Compound, Symmetry, System, Functional, Change of the net moment by a vacancy [μB]
W2MoSe6, "P63/mcm, #193", V_Se× defect, r2SCAN+rVV10, 0.00
KBa2BiI2, P4/mmm, neutral I vacancy, r2SCAN+rVV10, 0.00
Y2MnSi4, "Amm2, #38", V_Mn× defect, r2SCAN, 2.64
CoPt3Cu2, P4/mmm, neutral Co vacancy, r2SCAN, -1.65